Task: estimate the r2SCAN+rVV10 result for a short-circuited HfN(111)/GaN(0001)/HfN(111) capacitor with a wurtzite film and N-terminated electrodes (8 cation monolayers, rocksalt HfN epitaxially strained to the film, atomically sharp interfaces, monodomain, layers counted along P) (remark: not checked against measurements; an electrode reconstructed).
Answer: out-of-plane polar cation-anion offset in cation plane 7 0.64 Å and out-of-plane polar cation-anion offset in cation plane 8 0.64 Å